DFT results

formula, space group, system, functional, density of states within about 0.2 eV of the Fermi energy [states/eV per atom], direction-averaged Drude plasma frequency [eV], unscreened plasma energy in the basal plane [eV], ω_p ∥ c [eV], direction-averaged ρλ [10⁻¹⁶ Ω m²], resistivity–mean free path product in the basal plane [10⁻¹⁶ Ω m²]
Ta2B (tantalum boride), "R3m, no. 160", in the Zr2B lattice, r2SCAN meta-GGA, 0.851, 3.000, 3.370, 2.068, 14.42, 11.75